DFT (r2SCAN) run on Ba₃SrBiO₆ (R3̄), 300 K finished: phonon thermal conductivity in the a direction inside one 100 nm grain = 1.0 W/m·K, grain-interior phonon thermal conductivity parallel to b at 100 nm grain size = 1.0 W/m·K, c-axis κph within one 100 nm crystallite = 1.3 W/m·K
DFT (r2SCAN) run on Zr₃Ge (P4₂/n) finished: mean on-site force constant Φii of Zr = 124 N/m, mean on-site force constant Φii of Ge = 153 N/m